First-principles data

zinc arsenate in R3, No. 146 by r²SCAN → formation energy -1.50 eV atom⁻¹
Zr$_3$Te$_4$ in P$\bar{3}$m1, No. 164 by r2SCAN+rVV10 → calculated energy gap 0.00 eV
Heusler SnHfPd$_2$ in Fm$\bar{3}$m, No. 225 by GGA-PBEsol → net magnetic moment μ 0.00 μB/atom
Na2CuN in P-3m1 by r²SCAN → modulus of elasticity in shear 28 GPa, Young's modulus E 72 GPa